Simulation summary

Q: What does r2SCAN give for NaBiO₂ (C2/c)?
A: The total magnetic moment per atom is 0.00 μ_B/atom.

Task: estimate the r2SCANh result for Sn15TaTe16 (R3m).
Answer: total magnetic moment per atom 0.09 μ_B/atom

Q: What does HSEsol give for orthorhombic LaGaO₃?
A: The total magnetic moment per atom is 0.00 μ_B/atom.

Q: What does r2SCAN+rVV10 give for Na₂HgPb (Cmcm)?
A: The total magnetic moment per atom is 0.00 μ_B/atom.

Q: What does r2SCAN give for Sc₅Te (P4/mmm) (remark: the magnetic order is undecided)?
A: The total magnetic moment per atom is 0.06 μ_B/atom.

Q: What does r2SCAN give for Cr₇ReN₁₆ (P6̄m2) (remark: the magnetic order is undecided)?
A: The total magnetic moment per atom is 0.04 μ_B/atom.

Q: What does PBEsol give for GaTi₄N₃ (P6₃/mmc)?
A: The total magnetic moment per atom is 0.00 μ_B/atom.

Q: What does r2SCAN give for Na₂S₂O₇ (P1̄)?
A: The total magnetic moment per atom is 0.00 μ_B/atom.

Task: estimate the r2SCAN result for AcNi₂Ge (R3̄m).
Answer: total magnetic moment per atom 0.00 μ_B/atom

Task: estimate the r2SCAN+rVV10 result for monoclinic YO(OH).
Answer: total magnetic moment per atom 0.00 μ_B/atom

Task: estimate the OFR2 result for MnFe₂Co₃ (P4/mmm).
Answer: total magnetic moment per atom 2.31 μ_B/atom

Q: What does HSE06 give for Sr2SmBiO6 (P21/c) (remark: 4f moments left out)?
A: The total magnetic moment per atom is 0.00 μ_B/atom.

Task: estimate the r2SCAN+rVV10 result for TiAl₃₁Bi₁₆Sb₁₆ (C2) (remark: the magnetic order is undecided).
Answer: total magnetic moment per atom 0.02 μ_B/atom

Task: estimate the r2SCAN result for La₃NbSi₆O₁₈ (P1).
Answer: total magnetic moment per atom 0.07 μ_B/atom

Q: What does r2SCAN+U give for LaGd₁₅Cu₁₆O₄₈ (R32) (remark: the magnetic order is undecided)?
A: The total magnetic moment per atom is 0.09 μ_B/atom.

Q: What does r2SCAN+rVV10 give for BaCuGa₃ (Cmcm)?
A: The total magnetic moment per atom is 0.00 μ_B/atom.